Calculated properties

Q: What does vdW-DF2 give for a neutral Si vacancy in Nb2PtSi2 in P4/mbm (30-atom cell)?
A: The near-Fermi-level density of states (DOS, window half-width ≈ 0.4 eV) is 0.586 states/eV per atom.